Task: estimate the transition-state theory on rev-vdW-DF2//r²SCAN+rVV10 (no better than guessing on published processes) result for the initial uptake of RuO4 with no inhibitor on bare C54-TiSi2(001) versus amorphous SiO2 with 4.1 OH per nm² (precursor at 10 Pa) (remark: this method missed its lab check on sticking probabilities; first steps on ideal surfaces, not a film's selectivity; one patch of a glass that a learned potential made; the limits are for a further step that takes 1 s or no time; the slab has a lower form; this approach missed its lab check on selectivity; uptake on TiSi2(001) may be too high).
Answer: lower limit of log10 of the uptake rate on TiSi2(001) over that on SiO2 (150 °C) 12.2, lower limit of log10 of the uptake rate on TiSi2(001) over that on SiO2 (250 °C) 10.7, lower limit of log10 of the uptake rate on TiSi2(001) over that on SiO2 (350 °C) 9.6, upper limit of log10 of the uptake rate on TiSi2(001) over that on SiO2 (150 °C) 24.7, upper limit of log10 of the uptake rate on TiSi2(001) over that on SiO2 (250 °C) 23.1 and upper limit of log10 of the uptake rate on TiSi2(001) over that on SiO2 (350 °C) 21.9